Q: What does r²SCAN with spin–orbit coupling give for n-type conduction in vacancy-ordered double perovskite Rb2PdBr6 (remark: The undoped crystal's own electrons and holes change the coefficient by 10 μV/K or more up to 10¹⁸ per cm³ at 600 K and up to 10¹⁹ at 900 K, and the second set's often at heavier doping and lower temperature too. Those values hang on the gap, and on giving electrons and holes the same relaxation time. r2SCAN usually makes a gap too narrow. HSE06 gives these bands a gap of 1.22 eV)?
A: The Seebeck coefficient (1e+18 cm⁻³ doping, 900 K) is -194 uV/K, the Seebeck coefficient (1e+19 cm⁻³ doping, 900 K) is -268 uV/K, the Seebeck coefficient (1e+20 cm⁻³ doping, 900 K) is -237 uV/K and the Seebeck coefficient (1e+21 cm⁻³ doping, 900 K) is -80 uV/K.